Calculated properties

According to r2SCAN meta-GGA, RhNi3W [P21/m] has a calculated E_gap of 0.00 eV.